Computed values

[r²SCAN+SOC] LaYRu2Zn in Imm2, neutral Y vacancy, 30-atom cell, from the pure elements (remark: doubtful: it includes the strain energy of another functional's geometry): ΔEf = 2.82 eV
[vdW-DF3-opt1] wolframite indium tantalate in P2/c, In-site Y, 1 in 4: energy of substitution = -5.43 eV